Within r2SCAN+rVV10, one H2O molecule on free-standing graphene with a divacancy (remark: r2SCAN+rVV10 missed its lab check on the few such cases measured; bonds of the sheet break open; one such state, which may not be the lowest) is found to have an energy relative to the free gas (dissociated and chemisorbed) of -4.76 eV.